Simulation summary

copper germanium selenide (Cc), Al dopant on a Ge site (AlGe), in the growth that favours it most by r²SCAN with HSE06 band edges (remark: further charges may be stable) => E_f(q = -1, EF = E_VBM) 0.55 eV
AlSiP3 (Pnma), Ge dopant on a P site (GeP), site 8d at 0.11 0.06 0.61, in the growth that favours it most by r²SCAN with HSE06 band edges => E_f(q = 0, EF = E_VBM) 1.71 eV, E_f(q = -1, EF = E_VBM) 1.84 eV
Cs2RbGe2Br7 (C2/m), Ba dopant on a Rb site (BaRb), in equilibrium with the phases into which the crystal would decompose by r²SCAN+rVV10 with HSE06 band edges => E_f(q = +1, EF = E_VBM) 0.51 eV, E_f(q = 0, EF = E_VBM) 2.27 eV
LaSb3Te6 (P21/m), interstitial H, in the growth that favours it most by r²SCAN+rVV10 with HSE06 band edges => E_f(q = +1, EF = E_VBM) 1.24 eV, E_f(q = -1, EF = E_VBM) 2.03 eV